Task: estimate the LDA result for vacancy-compensated Mg-doped Pca2₁ ZrO2, Mg on 3.12% of cation sites and vacancies on 1.56% of O sites (on a (111) polar-phase template at +1% epitaxial strain, in its own energetically favored orientation, one Zr31MgO63 quasirandom configuration) (remark: not checked against measurements).
Answer: total energy difference with respect to the Pca2_1 ferroelectric film 0.0 meV per formula unit

Task: estimate the HSE06-D3(BJ)//r2SCAN+rVV10 result for the reaction MgI2* → Mg vacancy + MgI2(g) at a top Mg atom (originally bonded to 5 Cl) on MgCl2(10-14) (1.56 nm² cell) (remark: not checked against measurements).
Answer: E_des of the etch product 3.30 eV

Q: What does B2GP-PLYP-D3(BJ)//ωB97X-D3(BJ) give for the gas-phase dissociation [ZnCl2]2 → ZnCl2 + ZnCl2 (remark: not checked against measurements)?
A: The dissociation energy at 0 K is 0.94 eV.

Task: estimate the LDA on r2SCAN+rVV10 geometries result for the W/o-Hf0.5Zr0.5O2/W stack in short circuit ((001)-oriented Pca2_1 film, (110)-oriented metal) (8 cation planes thick, ordered alloy, bcc W strained to fit the film, abrupt single-domain model, polarization counted from cubic fluorite, with La in place of all the outermost cations and 1/2 O removed for each outermost cation at its top interface) (remark: not checked against measurements; such voltages were far off in lab checks, mostly with the wrong sign).
Answer: built-in potential difference at zero D field (electron SBH, top minus bottom) 0.19 V

Task: estimate the r2SCAN+rVV10//rev-vdW-DF2 result for SiF2I2 on Si-terminated C54-TiSi2(111) (remark: the same calculation in rev-vdW-DF2 missed its lab check).
Answer: ΔE_ads (negative for stable adsorption) -0.48 eV and formation energy relative to HF(g), SiH4(g), HI(g) and H2(g) -4.47 eV

Task: estimate the ωB97X-D3(BJ) result for gaseous MoO2MeCl⁻ (doublet, anion of: chloro(methyl)dioxomolybdenum).
Answer: angle between two Mo–O bonds 119 deg

Q: What does LAK give for ZrBe2 (P6/mmm, hexagonal) (remark: not checked against measurements; the lattice has imaginary phonons at 295 K in one or more functionals)?
A: The (ρ₀λ)_a, constant mean free path is 11.8 ×10⁻¹⁶ Ω m², the c-axis ρ₀λ figure of merit in the constant-mean-free-path approximation is 6.98 ×10⁻¹⁶ Ω m² and the (ρ₀λ)_avg, average over transport directions, constant mean free path is 9.60 ×10⁻¹⁶ Ω m².

Task: estimate the r2SCAN+rVV10 result for layered hexagonal (held flat) Al0.75Sc0.25N with Si on 18.8% of the cation sites and compensating vacancies on 6.25% of the cation sites (stress-free, one quasi-random Al24Sc12Si9N48 cell).
Answer: cell volume normalised by the number of cation sites 20.74 Å3 and axial ratio 1.268

Task: estimate the r²SCAN result for O migration by the interstitial mechanism in Cu (Fm-3m) (at the highest saddle for diffusion in three dimensions, O next to 4 Cu).
Answer: nearest O–Cu separation 1.85 Å, shortest distance from O to any Cu site of the undistorted host lattice 1.46 Å and oxygen hopping distance 1.54 Å

Q: What does r2SCAN + Landauer transport give for interstitial O at the Σ3 (112)[1-10] symmetric tilt grain boundary in CsCl-type NiAl (1.24 solute atoms per nm²) (remark: this method missed its lab check on pure metals' clean boundaries)?
A: The increase in resistance-area product over the clean boundary is 0.128 fΩ m², the area-specific resistance is 0.419 fΩ m², the R̄ is 30.5 % and the Landauer G/A is 0.7279 ×10¹⁵ S/m².

Task: estimate the r2SCAN+rVV10 result for a free-standing (001) slab of polar orthorhombic (Pca21) ZrO2 with 6 cation layers (polar axis along c, 4 H2O adsorbed on each surface and 1 H⁺ transferred from the positive to the negative surface per 27 Å² cell) (remark: not checked against measurements).
Answer: interlayer separation Δz between cation planes 1 and 2 (plane 1 at the positive polar surface) 2.536 Å, interlayer separation Δz between cation planes 2 and 3 (plane 1 at the positive polar surface) 2.530 Å, interlayer separation Δz between cation planes 3 and 4 (plane 1 at the positive polar surface) 2.537 Å, interlayer separation Δz between cation planes 4 and 5 (plane 1 at the positive polar surface) 2.545 Å and interlayer separation Δz between cation planes 5 and 6 (plane 1 at the positive polar surface) 2.522 Å

Q: What does PBE0-D3(BJ) give for the gas-phase reaction TeMe(CF3) → TeMe + CF3?
A: The Te-C bond distance to the departing ligand in the reactant complex is 2.167 Å, the total Wiberg-Mayer bond order to the dissociating ligand is 0.91, the inverse compliance constant of the breaking bond is 212 N/m, the Σq_Bader over the atoms of the leaving ligand, reactant state is -0.35 e and the electronic dissociation energy with fragments kept at their geometries in the reactant is 254 kJ/mol.

Q: What does rev-vdW-DF2 give for the band of the Si-O stretch of OH bonded to Si (mixed with the motion of the slab's own bonds; the higher in wavenumber of 2 such; 2 modes per cell) at the reacting site after the step O-H* + SiMe3(NMe2) → O-SiMe2(NMe2)* + CH4 on amorphous SiO2 with 4.1 OH per nm² (1.5 nm² cell) (remark: such values missed their lab check in r2SCAN+rVV10; one small patch, and a learned potential made the glass; the product may have lower forms)?
A: The mean harmonic wavenumber weighted by IR intensity is 953 1/cm.

Task: estimate the r²SCAN result for a Zn atom (bonded to 5 O; 3.69 Å from the defect) at an O vacancy (charge 0; the missing O was bonded to 4 In; nearest metals In at 2.2 Å, In at 2.2 Å, In at 2.4 Å, In at 2.4 Å and In at 3.1 Å) in a-InGaZnO (In:Ga:Zn = 4:2:3) (remark: such values missed their lab check; a learned potential made the glass).
Answer: ⁶⁷Zn C_Q 18.5 MHz and electric field gradient asymmetry parameter 0.48

Q: What does r2SCAN+rVV10 give for the reaction O-H* + O-Sn(NMe2)3* → (O)2Sn(NMe2)2* + HNMe2 (later ligand exchange; following O-H* + Sn(NMe2)4 → O-Sn(NMe2)3* + HNMe2; the grafted Sn is bonded to one O and one OH of the surface) on hydroxylated rutile SnO2(110) at terminal and bridging OH coverages of 4.7 and 4.7 per nm² (slab model with a 1.29 nm² lateral cell) (remark: not checked against measurements; other bonds change too; sensitive to the slab's thickness)?
A: The E_rxn to fully separated products is 0.79 eV, the surface reaction energy excluding product desorption is -0.17 eV and the ΔE_des of the gaseous product is 0.96 eV.

Task: estimate the rev-vdW-DF2 result for the reaction Mo((CH3)3CN)(N(CH3)2)* → Mo(N(CH3)2)* + (CH3)3CN* on Mo/N-terminated β-Mo2N(001) (remark: this method puts whole depositions too far uphill; the program warned about an electronic state).
Answer: ΔE of reaction with adsorbates at infinite separation 0.95 eV

Task: estimate the r2SCAN on r2SCAN+rVV10 geometries result for a free-standing (010) film of 2 cation layers cut from polar orthorhombic (Pca21) HfO2 (polar axis c, with 2 H2O taken up on each face per 26 Å² cell) (remark: not checked against measurements; sensitive to the arrangement of H).
Answer: abs. face-to-face vacuum-level offset 0.00 eV

Task: estimate the r2SCAN+rVV10//rev-vdW-DF2 result for BBB* dissociation to B2* + B* on the CoSi(100) surface exposing both Co and Si (remark: the same calculation in rev-vdW-DF2 missed its lab check; the surface itself rearranges; an adsorbed atom has sunk below the surface; the saddle has no imaginary mode on a rigid slab; the slab's lower magnetic state isn't used).
Answer: E_a from the adsorbed reactant 1.05 eV

Task: estimate the transition-state theory on rev-vdW-DF2//r2SCAN+rVV10 result for the reaction AcOH → C2H3O2* + H* (by C-H scission; AcOH = acetic acid) on W(110) (clean surface) (1.13 nm² periodic slab, gas held at 10 Pa) (remark: this method missed its lab check on sticking probabilities; assumes that the H is carried off; the adsorbed molecule has a nearly broken bond).
Answer: common logarithm of the net per-site reaction rate in s⁻¹ at 150 °C, competition from other reactions ignored 4.0, common logarithm of the net per-site reaction rate in s⁻¹ at 250 °C, competition from other reactions ignored 4.5, common logarithm of the net per-site reaction rate in s⁻¹ at 350 °C, competition from other reactions ignored 4.4 and common logarithm of the net per-site reaction rate in s⁻¹ at 450 °C, competition from other reactions ignored 4.4

Task: estimate the optB86b-vdW result for 4L-MoSe2 with stacking order AbA-BaB-AcA-CaC (stacking listed bottom to top, anions in uppercase) (remark: not checked against measurements).
Answer: lattice constant (fixed at the monolayer value) 3.291 Å, interlayer binding energy per interface 25.22 meV/Å^2, Δφ (electrostatic potential in vacuum, above minus below) -52.4 mV and out-of-plane 2D polarization (positive upward) -0.464 pC/m

Q: What does HSE06 give for In_Ga in alpha-Ga2O3 (R-3c, rhombohedral) (charge state q = 0)?
A: The distance between In and its 3 nearest O neighbours is 2.05 Å, the In–O bond-stretching force constant (3 nearest O neighbours) is 10.7 eV/Å², the interatomic distance r between In and its 4th–6th closest O atoms is 2.20 Å and the k_stretch(In–O) for the 4th–6th nearest O is 4.2 eV/Å².

Q: What does r²SCAN give for wurtzite GaN with Mg on 12.5% of the cation sites and Ti on 12.5% of the cation sites (stress-free, one quasi-random Ga36Mg6Ti6N48 cell) (remark: not checked against measurements)?
A: The squared thickness-mode coupling factor k_t² is 3.1 %.

Task: estimate the optB88-vdW//rev-vdW-DF2 result for formation of cyclo[CCCH2CCHCHCHCH]* and H* from cyclo[CCCH2CHCHCHCHCH]* on the IrAl(110) facet with Al/Ir termination (remark: not checked against measurements).
Answer: ΔE of reaction with adsorbates at infinite separation 0.80 eV

Task: estimate the r²SCAN result for an In atom (bonded to 6 O at 2.12 to 2.33 Å) in a-InGaZnO (In:Ga:Zn = 2:2:1) (melt-quench model no. 2, without defects) (remark: such values missed their lab check, which had only other elements; a learned potential made the glass; the sign means little, as η is near 1).
Answer: ¹¹⁵In NQCC (C_Q) -134 MHz and electric field gradient asymmetry parameter 0.99

Task: estimate the LAK on r2SCAN geometries result for an O atom (bonded to 2 In, 1 Ga and 1 Zn; 3.09 Å from the defect) at an O vacancy holding one H (charge +1; as H on metal; the missing O was bonded to 2 In and 1 Ga; nearest metals Ga at 1.8 Å, In at 2.3 Å, In at 2.7 Å, Zn at 3.2 Å and In at 3.5 Å) in amorphous InGaZnO4 of low density (4.75 g/cm³) (remark: such values missed their lab check; a learned potential made the glass).
Answer: ¹⁷O quadrupolar coupling constant C_Q -1.90 MHz

Q: What does scalar-relativistic r2SCAN give for an isolated system of one neutral nickel atom and one neutral krypton atom (unrestricted formalism, lowest electronic state obtained)?
A: The number of spin-up minus spin-down electrons with the atoms 0.25 Å apart is 2, the number of spin-up minus spin-down electrons with the atoms 0.3 Å apart is 0.00, the number of spin-up minus spin-down electrons with the atoms 0.35 Å apart is 0.00, the number of spin-up minus spin-down electrons with the atoms 0.4 Å apart is 0.00, the number of spin-up minus spin-down electrons with the atoms 0.45 Å apart is 4 and the number of spin-up minus spin-down electrons with the atoms 0.5 Å apart is 2.

Task: estimate the transition-state theory on r2SCAN+rVV10 result for tricarbonyl(1,3-cyclohexadiene)ruthenium adsorbed on a full inhibitor layer of acetic acid (bound by AcOH + NH2* → C2H3O2* + NH3; 4.3 per nm²) on a-Si3N4 with 4.3 NH2/nm² and 4.3 NH/nm² (1.16 nm² of surface per supercell) (remark: not checked against measurements; one patch of a glass that a learned potential made; the slab has a lower form; with estimated vibrations).
Answer: log₁₀ of the Arrhenius prefactor for desorption of the intact molecule, in s⁻¹, at 250 °C 18.1

Task: estimate the HSE06 result for Ba3Hg10In (Immm, orthorhombic) (structure optimized with r2SCAN, axes chosen so that c > b > a).
Answer: G/A (ballistic) across (001) 0.282 ×10¹⁵ S/m², G/A (ballistic) across (100) 0.298 ×10¹⁵ S/m², G/A (ballistic) across (010) 0.231 ×10¹⁵ S/m², G/A (ballistic) across (110) 0.289 ×10¹⁵ S/m², G/A (ballistic) across (101) 0.300 ×10¹⁵ S/m² and G/A (ballistic) across (011) 0.250 ×10¹⁵ S/m²

Q: What does r2SCAN+rVV10 give for a supported Co_4 cluster on 1L HfS2 (1T polytype) (lowest-energy 3D or upright configuration)?
A: The d_min(Co-Co) in the cluster is 2.33 Å, the nearest-neighbour distance to surface S is 2.15 Å, the net Bader charge of the cluster is 0.97 e, the m_s of the cluster (Hirshfeld, net) is 6.5 μB and the cluster–substrate binding energy excluding the relaxation of the detached cluster (positive = bound) is 5.97 eV.

Task: estimate the HSE06 result for Ta_i in 4H-SiC (total magnetic moment 1 μB for q = +4 and 0 μB for q = +3) (remark: the same atoms are lower as another defect; an unsure charge correction).
Answer: mass-weighted displacement ΔQ between charge states +4 and +3 2.46 amu^½ Å and largest atomic displacement between the +4 and +3 charge states 0.15 Å

Q: What does LAK ΔSCF on r2SCAN geometries give for an O atom (neighbours Ga at 1.90 Å (which has 5 O), In at 2.10 Å (6 O), Zn at 2.11 Å (4 O), Zn at 2.20 Å (4 O); 2.79 Å from the defect) at an O vacancy (charge 0; the missing O was bonded to 1 Ga and 3 Zn; nearest metals Zn at 1.5 Å, Ga at 1.6 Å, Zn at 2.2 Å, Zn at 2.6 Å and Zn at 2.8 Å) in a-InGaZnO (In:Ga:Zn = 1:1:4) (remark: not checked against measurements; a learned potential made the glass; includes a lasting rearrangement of the glass)?
A: The O 1s XPS binding energy shift vs. the mean over O atoms in the defect-free film is -0.15 eV.

Q: What does r2SCAN-D4//ωB97X-D3(BJ) give for gaseous BHMeCl (name: chloro(methyl)borane)?
A: The adiabatic ionization energy is 10.34 eV.